Compound  Space group  Functional  Total magnetic moment per atom [Bohr magnetons per atom]
Sc2Ag3  I4/mmm  r²SCAN  0.00
ordered TiTe1.5S1.5  Pm  r2SCAN+rVV10  0.00
half-Heusler SnPtTi  -  r²SCAN  0.00
ordered SbTe0.5Se2.5  Cmcm  r2SCAN+D4  0.00
Ga6YLu  P63/mmc  r²SCAN  0.00
ordered Hf0.5Zr1.5C  R-3m  r²SCAN  0.00
La3ZnSi2  Cmcm  r2SCAN+rVV10  0.00
HgSb4Te7  P-3m1  HSE06+D3  0.00